Computed values

Li₄Ca₃Ge₂N₆ (C2/m) / r²SCAN / magnitude of e²qQ/h at the Ge site: 51.9 MHz / frequency of the uppermost Ge NQR line: 8.08 MHz
Cs2Ca(CO3)2 (R-3m) / r²SCAN / magnitude of e²qQ/h at the O site: 7.81 MHz / frequency of the uppermost O NQR line: 2.07 MHz
CsRbAu₄P₂ (I4̄m2) / r²SCAN+rVV10 / magnitude of e²qQ/h at the Rb site: 12.6 MHz / frequency of the uppermost Rb NQR line: 6.31 MHz
BiCuOS (P4/nmm) / r²SCAN / magnitude of e²qQ/h at the Cu site: 2.14 MHz / frequency of the uppermost Cu NQR line: 1.07 MHz / O-site Vzz: 0.50 ×10²¹ V/m² / η of the EFG at O: 0.00 / magnitude of e²qQ/h at the O site: 0.312 MHz / frequency of the uppermost O NQR line: 0.094 MHz